Computed values

1. GeO2 (germanium oxide) (P42/mnm), mode I cleavage on (100), structure type: rutile, bulk interlayer distance at the cut: 0.50 Å, termination: O on each side: r2SCAN cleavage stress σ at an opening of 1.4 Å (unrelaxed) 10.3 GPa, cleavage stress σ at an opening of 1.9 Å (unrelaxed) 4.74 GPa, cleavage stress σ at an opening of 2.6 Å (unrelaxed) 2.29 GPa, cleavage stress σ at an opening of 3.6 Å (unrelaxed) 0.41 GPa
2. Mo (molybdenum) (Im-3m), brittle cleavage along a (100) sheet of Ta solutes occupying Mo lattice sites, Ta coverage 2.52 atoms nm⁻² or 1 per 4 primitive 1×1 cells, no net cell charge, cleavage through a 1.58 Å interlayer gap: r2SCAN (remark: may be of another magnetic state; r2SCAN probably overstates the clean faces' magnetism) cleavage stress σ at an opening of 0.25 Å (unrelaxed) 31.4 GPa, cleavage stress σ at an opening of 0.45 Å (unrelaxed) 41.5 GPa, cleavage stress σ at an opening of 0.61 Å (unrelaxed) 43.4 GPa, cleavage stress σ at an opening of 0.65 Å (unrelaxed) 43.3 GPa, cleavage stress σ at an opening of 0.9 Å (unrelaxed) 40.4 GPa, cleavage stress σ at an opening of 1.4 Å (unrelaxed) 29.3 GPa
3. Si (elemental silicon) (Fd-3m), brittle cleavage along a (111) sheet of Ge solutes occupying Si lattice sites, Ge areal density 7.8 nm⁻², i.e. 1 per 2D primitive cell, uncharged cell, interlayer spacing 2.36 Å at the cut: r2SCAN cleavage stress σ at an opening of 2.2 Å (unrelaxed) 2.50 GPa
4. Ru (ruthenium metal) (P63/mmc), brittle cleavage along a (0001) sheet of Cu solutes occupying Ru lattice sites, Cu areal density 15.79 nm⁻², i.e. 1 per 2D primitive cell, uncharged cell, interlayer spacing 2.13 Å at the cut: r2SCAN cleavage stress σ at an opening of 0.25 Å (unrelaxed) 20.9 GPa, cleavage stress σ at an opening of 0.45 Å (unrelaxed) 26.0 GPa, cleavage stress σ at an opening of 0.53 Å (unrelaxed) 26.3 GPa, cleavage stress σ at an opening of 0.65 Å (unrelaxed) 25.7 GPa, cleavage stress σ at an opening of 0.9 Å (unrelaxed) 22.2 GPa, cleavage stress σ at an opening of 1.4 Å (unrelaxed) 13.5 GPa
5. Cu (Fm-3m), cleavage through a sheet of Ga on Cu sites in the (100) plane, 3.92 Ga per nm² or 1 per 4 primitive cells of the plane, neutral cell, cut between atomic planes 1.79 Å apart: r2SCAN cleavage stress σ at an opening of 0.25 Å (unrelaxed) 16.9 GPa, cleavage stress σ at an opening of 0.45 Å (unrelaxed) 21.5 GPa, cleavage stress σ at an opening of 0.55 Å (unrelaxed) 21.7 GPa, cleavage stress σ at an opening of 0.65 Å (unrelaxed) 21.6 GPa, cleavage stress σ at an opening of 0.9 Å (unrelaxed) 18.9 GPa, cleavage stress σ at an opening of 1.4 Å (unrelaxed) 11.4 GPa
6. Re (rhenium) (P63/mmc), mode I cleavage on (10-11), cleaved between atomic layers spaced 1.75 Å apart: r2SCAN (remark: in r2SCAN the structure is unstable, or nearly so, even before it's strained) cleavage stress σ at an opening of 0.15 Å (unrelaxed) 26.8 GPa, cleavage stress σ at an opening of 0.3 Å (unrelaxed) 41.8 GPa, cleavage stress σ at an opening of 0.45 Å (unrelaxed) 47.8 GPa, cleavage stress σ at an opening of 0.54 Å (unrelaxed) 48.6 GPa, cleavage stress σ at an opening of 0.6 Å (unrelaxed) 48.3 GPa, cleavage stress σ at an opening of 0.8 Å (unrelaxed) 45.1 GPa
7. TiRu (Pm-3m), mode I cleavage on (111), split across an interplanar gap of 0.89 Å, exposing titanium on one face and ruthenium on the opposite face: r2SCAN (remark: r2SCAN probably overstates the clean faces' magnetism) cleavage stress σ at an opening of 1.05 Å (unrelaxed) 33.1 GPa, cleavage stress σ at an opening of 1.4 Å (unrelaxed) 25.2 GPa, cleavage stress σ at an opening of 1.9 Å (unrelaxed) 15.5 GPa, cleavage stress σ at an opening of 2.6 Å (unrelaxed) 7.54 GPa, cleavage stress σ at an opening of 3.6 Å (unrelaxed) 2.42 GPa